Within PBEsol, the (110) surface of Ni3InAl2 (P4/mmm) (4.1 Å film) is found to have a surface energy σ of 1.60 J m⁻².

Within LDA, a neutral C interstitial in SnSi6C7 (R3) (28-atom cell, from the pure elements) (remark: doubtful: it includes the strain energy of another functional's geometry) is found to have a formation energy of 5.46 eV.

triclinic Al16P10SiAs5 (P1) (mid pair) was studied in HSE06, where its calculated largest gap near E_F equals 1.879 eV and its calculated electronic gap between occupied and empty levels equals 0.000 eV.

tetragonal Nb2Mo (I4/mmm) was studied in LDA, where its electronic density of states near the Fermi level (within about 0.2 eV) equals 0.906 states/eV per atom and its average v_F equals 5.295 10⁵ m/s.

A neutral Al-site vacancy (site 2 of 3) in tetragonal Zr2CoAl8 (P4/mmm) (33-atom supercell, referenced to the pure elements) was studied in HSE06 (remark: doubtful: it includes the strain energy of another functional's geometry), where its formation energy equals 1.56 eV.

triclinic CdGeAsP (P1) was studied in r2SCAN, where its electronic density of states near the Fermi level (within about 0.4 eV) equals 0.243 states/eV per atom.

A substitutional Si impurity at the Ge site in α-ThSi2-type LaGe2 (I41/amd) (1 of 20 replaced) was studied in LDA, where its electronic density of states near the Fermi level (within about 0.4 eV) equals 0.407 states/eV per atom.

Within HSE06, a neutral Se-site vacancy (site 3 of 3) in monoclinic Sc6PtSe5 (C2/m) (supercell of 36 atoms) is found to have an electronic density of states near the Fermi level (within about 0.4 eV) of 0.346 states/eV per atom.

Within HISS, Ti4Nb4Mo4CoCu3 (P-43m) is found to have an electronic density of states near the Fermi level (within about 0.4 eV) of 0.602 states/eV per atom, a spin polarization ratio near the Fermi energy of 9.98 % and a maximum site-projected spin moment of 1.782 Bohr magnetons.

rhombohedral In4Al2N3AsP2 (R3) was studied in PET-OMat-S (machine-learned potential), where its incompressibility equals 79 GPa.

rhombohedral Ti2AlC (R3m) was studied in HSE06, where its electronic density of states near the Fermi level (within about 0.2 eV) equals 0.249 states/eV per atom and its average v_F equals 5.511 10⁵ m/s.

Within PET-MAD-S 1.6+D3(BJ) (machine-learned potential), Cl substituting for Se (site 1 of 2) in Hg2Zn2SeTe3 (Pm) (1 in 4) is found to have a substitution energy of -0.20 eV.